Simulation summary

## a-Ga2O3, pristine
LAK ΔSCF on r2SCAN geometries results
remark: such values missed their lab check; a learned potential made the glass
change in the mean binding-energy difference O 1s less Ga 2p (relative to crystalline β-Ga2O3, mean over 4 quenched samples): -0.09 eV
change in the mean binding-energy difference O 1s less Ga 2p (relative to crystalline β-Ga2O3, lowest of 4 quenched samples): -0.14 eV
change in the mean binding-energy difference O 1s less Ga 2p (relative to crystalline β-Ga2O3, highest of 4 quenched samples): -0.06 eV
sample-to-sample variation (1σ) of the shift in the average O 1s minus Ga 2p binding-energy separation for 4 quenched samples: 0.04 eV

## a-In2O3, O atom (bonded to 4 In; 3.04 Å from the defect) at an O vacancy holding one H (charge +1; as H on metal; the missing O was bonded to 3 In; nearest metals In at 2.3 Å, In at 2.7 Å, In at 2.8 Å, In at 2.8 Å and In at 3.6 Å)
r2SCAN meta-GGA results
remark: such values missed their lab check; a learned potential made the glass
¹⁷O quadrupolar coupling constant C_Q: -1.33 MHz
electric-field-gradient (EFG) asymmetry η: 0.42

## GeCl4 + SiH2Cl2 → GeCl3SiHCl2 + HCl (silylation, gas phase)
ωB97X-D3(BJ) results
ΔS of reaction at 1 bar and 298 K: 0.3 J/(mol K)
ΔZPE_rxn: -5.6 kJ mol⁻¹

## gas-phase ion-pair formation e⁻ + n-C4H10 → CH3CHCH2CH3⁺ + H⁻ + e⁻, parent molecule: butane
B2GP-PLYP-D3(BJ)//ωB97X-D3(BJ) results
remark: not checked against measurements
0 K thermochemical threshold energy: 10.74 eV

## the gas-phase oxidative addition WCp2 + H2O → WHCp2(OH)
PW6B95-D3(BJ)//ωB97X-D3(BJ) results
remark: the same calculation in ωB97M-V missed its lab check on activation energies; strong spin-orbit coupling is left out
activation enthalpy at 298 K relative to the separated reactants on the triplet surface: 117.3 kJ mol⁻¹

## the gas-phase dissociative ionization e⁻ + ScOBr → ScO + Br⁺ + 2 e⁻
PBE0-D3(BJ)//ωB97X-D3(BJ) results
remark: not checked against measurements
0 K thermochemical threshold energy: 15.87 eV

## amorphous TiO2 with 4.1 OH per nm², tetrakis(dimethylamido)hafnium adsorbed on a full inhibitor layer of acetylacetone (enol) (bound by Hacac + OH* → C5H7O2* + H2O; 2.0 per nm²), less one molecule per cell,, 1.46 nm² cell, gas at 10 Pa
transition-state theory on HSE06-D3(BJ)//r2SCAN+rVV10 results
remark: not checked against measurements; one patch of a glass that a learned potential made; with estimated vibrations
log10 of the equilibrium fractional coverage of the molecular (non-dissociated) precursor state at 250 °C, ignoring its reactions: -2.6

## W-site Al in free-standing 2H-WSe2 single layer
HSE06 hybrid DFT results
largest stable q (signed): 0.00 e
q_min (stable charge states): -2 e